Computed values

* bare α-Al2O3(0001), Cl atom (bonded to Si; one of 3 alike) of intact adsorbed SiCl4, coverage 0.73 per nm²: r2SCAN ΔSCF on r2SCAN+rVV10 geometries (remark: not checked against measurements; at best metastable, as a reacted form is lower) Cl 2p3/2 CLS vs. Si-bonded Cl in gas-phase SiCl4 -0.40 eV, initial-state part of BE(Cl 2p3/2) − BE(2p3/2 of Si-bonded Cl in SiCl4 gas) 0.50 eV, final-state contribution to the Cl 2p3/2 core-level shift relative to Cl bonded to Si in gas-phase SiCl4 -0.90 eV
* clean RuAl(110) surface, Cl atom (in Cl3OW; bonded to W, and to Ru of the surface) of reacted WOCl4 (split into Cl3OW (on Al and Ru) and Cl (on Al and Ru)), surface coverage 1.00 nm⁻²: RPBE ΔSCF on r2SCAN+rVV10 geometries (remark: not checked against measurements; other products may be lower) Cl 2p3/2 BE shift (after adding the work function of the surface without adsorbates, reference: Cl attached to W in WOCl4 vapor) -2.15 eV
* NH2/NH-terminated β-Si3N4(0001) with 6.0 NH2 nm⁻² and 6.0 NH nm⁻², Cl atom (in Cl3Hf; bonded to Hf; accepting an H bond from N; one of 2 alike) of the adsorbed product of the step N-H* + HfCl4 → N-HfCl3* + HCl, surface coverage 0.67 nm⁻²: HSE06 ΔSCF on r2SCAN+rVV10 geometries (remark: not checked against measurements; the product may have lower forms) Cl 2p3/2 CLS vs. Hf-bonded Cl in gas-phase HfCl4 -4.58 eV
* (0001) face of ruthenium with 25% of its hcp hollows filled by oxygen in a 2×2 superstructure, Cl atom (bonded to 2 Ru of the surface) of reacted MoO2Cl2 (split into ClMoO2 (on O and Ru) and Cl (on Ru)), surface coverage 0.99 nm⁻²: RPBE ΔSCF on r2SCAN+rVV10 geometries (remark: not checked against measurements; other products may be lower) Cl 2p3/2 BE shift (after adding the work function of the surface without adsorbates, reference: Cl attached to Mo in MoO2Cl2 vapor) -3.08 eV